Formula  Case  Theory  Remark  Shortest adsorbate–surface N–La distance [Å]  Shortest adsorbate–surface Hf–F distance [Å]  Largest change in d(Hf–N) from the free to the adsorbed molecule [Å]  Largest change in d(C–N) from the free to the adsorbed molecule [Å]  Largest change in d(C–H) from the free to the adsorbed molecule [Å]
Hf(NMe2)4 adsorbed on fluorinated hexagonal La2O3(0001), with 15.0 F per nm²  molecular adsorption, coverage 0.83 nm⁻²  r2SCAN+rVV10  one of several forms of this termination; the surface is metastable, as it has a lower form  2.63  2.34  0.117  0.027  -0.011